monoclinic CrMnO4 in P2_1/m was studied in GGA-PBEsol, where its largest on-site spin moment equals 2.796 Bohr magnetons.